Compound; Symmetry; Method; Remark; ΔH_mix relative to Nb2C (P-3m1) and Ti2C (P-3m1) [meV/atom]
TiNbC; Cm; DFT (r2SCAN); doubtful: the cell and its end members may not have kept one structure; -2.157